We ran r2SCAN+rVV10 on the (-111) surface of monoclinic HfO$_2$, bare at first, after ligand exchange of 0.8 O per nm² at a ratio of 2 Br per O (cell area 1.31 nm²) (remark: from a provisional projection) and found that its mean ICOHP of the intact Hf–O back bonds before modification, for surface Hf bonded to 1 Br of the added atoms is -4.36 eV and its bond-averaged ICOHP for intact back bonds from surface Hf with 1 added Br to neighboring O, after modification is -4.44 eV.
We ran r2SCAN+rVV10 on HCl-adsorbed a-InGaZnO$_4$ (12.0 HCl/nm², initially bare surface) (cell area 1.16 nm²) (remark: a rebuilt layer, which a real surface needn't reach; from a provisional projection; one patch of a glass that a learned potential made) and found that its mean ICOHP of the intact Ga–O back bonds before modification, for surface Ga bonded to 1 Cl of the added atoms is -6.12 eV and its bond-averaged ICOHP for intact back bonds from surface Ga with 1 added Cl to neighboring O, after modification is -4.48 eV.
When pristine rutile TiO$_2$(110) after substitution of 2 Cl for each of 1.7 O/nm² (cell area 1.15 nm²) is calculated with r2SCAN+rVV10 (remark: a rebuilt layer, which a real surface needn't reach; from a provisional projection; sensitive to the slab's thickness), the mean ICOHP of the intact Ti–O back bonds before modification, for surface Ti bonded to 1 Cl of the added atoms is -4.03 eV and the bond-averaged ICOHP for intact back bonds from surface Ti with 1 added Cl to neighboring O, after modification is -4.26 eV.
When initially bare α-quartz SiO2(0001), closed by siloxane bridges, after adsorbing 0.7 HF per nm² (1.44 nm² cell) is calculated with r2SCAN+rVV10 (remark: a rebuilt layer, which a real surface needn't reach; from a provisional projection), the mean ICOHP of the intact Si–O back bonds before modification, for surface Si bonded to 1 F of the added atoms is -9.12 eV and the bond-averaged ICOHP for intact back bonds from surface Si with 1 added F to neighboring O, after modification is -9.06 eV.
When a reorganized amorphous Al$_2$O$_3$ surface with OH termination after HCl adsorption to a coverage of 7.2 nm⁻² (cell area 1.11 nm²) is calculated with r2SCAN+rVV10 (remark: a rebuilt layer, which a real surface needn't reach; from a provisional projection; one patch of a glass that a learned potential made), the ⟨ICOHP⟩ of intact Al–O back bonds before modification (lifted surface Al bearing 3 added Cl) is -5.55 eV and the mean ICOHP of unbroken Al–O backbonds after surface modification (lifted surface Al bound to 3 added Cl) is -5.38 eV.
We ran r2SCAN+rVV10 on MgO(100), initially unterminated, after 5.7 O/nm² were exchanged for 2 Br each (cell area 1.41 nm²) (remark: a rebuilt layer, which a real surface needn't reach; from a provisional projection) and found that its ⟨ICOHP⟩ of intact Mg–O back bonds before modification (lifted surface Mg bearing 4 added Br) is -1.41 eV and its mean ICOHP of unbroken Mg–O backbonds after surface modification (lifted surface Mg bound to 4 added Br) is -1.42 eV.
We ran r2SCAN+rVV10 on TiN(111), with a full layer of O in the places of the next N, after adsorbing 12.9 Cl per nm² (cell area 0.93 nm²) (remark: a rebuilt layer, which a real surface needn't reach; from a provisional projection) and found that its ⟨ICOHP⟩ of intact Ti–O back bonds before modification (lifted surface Ti bearing 1 added Cl) is -4.22 eV and its mean ICOHP of unbroken Ti–O backbonds after surface modification (lifted surface Ti bound to 1 added Cl) is -4.79 eV.
When rearranged bare β-Ga$_2$O$_3$(010) after HF adsorption to a coverage of 7.3 nm⁻² (cell area 1.37 nm²) is calculated with r2SCAN+rVV10 (remark: a rebuilt layer, which a real surface needn't reach; from a provisional projection), the mean ICOHP of the intact Ga–O back bonds before modification, for surface Ga bonded to 1 F of the added atoms is -4.85 eV and the bond-averaged ICOHP for intact back bonds from surface Ga with 1 added F to neighboring O, after modification is -5.41 eV.
We ran r2SCAN+rVV10 on hydroxylated wurtzite ZnO(0001), with 5.6 bridging OH per nm², after replacing 3.7 OH per nm² by Br (1.08 nm² cell) (remark: from a provisional projection; the polar slab has an unscreened field) and found that its mean ICOHP of the intact Zn–O back bonds before modification, for surface Zn bonded to 1 Br of the added atoms is -1.98 eV and its bond-averaged ICOHP for intact back bonds from surface Zn with 1 added Br to neighboring O, after modification is -1.96 eV.
We ran r2SCAN+rVV10 on the initially bare bixbyite In$_2$O$_3$(111) surface at an adsorbed HBr coverage of 5.1 nm⁻² (cell area 1.78 nm²) (remark: a rebuilt layer, which a real surface needn't reach; from a provisional projection) and found that its mean ICOHP of the intact In–O back bonds before modification, for surface In bonded to 1 Br of the added atoms is -3.83 eV and its bond-averaged ICOHP for intact back bonds from surface In with 1 added Br to neighboring O, after modification is -3.47 eV.
We ran r2SCAN+rVV10 on α-MoO$_3$(010) (initially bare) at a coverage of 5.4 HF/nm² (cell area 1.29 nm²) (remark: a rebuilt layer, which a real surface needn't reach; from a provisional projection; the slab may be too thin) and found that its mean ICOHP of the intact Mo–O back bonds before modification, for surface Mo bonded to 1 F of the added atoms is -5.58 eV and its bond-averaged ICOHP for intact back bonds from surface Mo with 1 added F to neighboring O, after modification is -6.75 eV.
When the reconstructed hydroxylated (0001) surface of hexagonal La$_2$O$_3$ with 7.5 of its OH groups per nm² replaced by chlorine (cell area 1.20 nm²) is calculated with r2SCAN+rVV10 (remark: a rebuilt layer, which a real surface needn't reach; from a provisional projection), the mean ICOHP of the intact La–O back bonds before modification, for surface La bonded to 3 Cl of the added atoms is -3.31 eV and the bond-averaged ICOHP for intact back bonds from surface La with 3 added Cl to neighboring O, after modification is -3.19 eV.